According to EAM (force field), NiPd5Fe2 [I4/mmm] has a volume of 13.7 Å³/atom. According to PBEsol, Si₅GeC₂Sn₂ [Cm] has a volume of 18.3 Å³/atom. At the r2SCAN+rVV10 level, SnGePt2O8 [Immm] shows a volume of 10.7 Å³/atom. At the MACE-MPA-0 (machine-learned potential) level, the Fe-Ni compound Fe₄Ni₅ [Immm] shows a volume of 11.5 Å³/atom.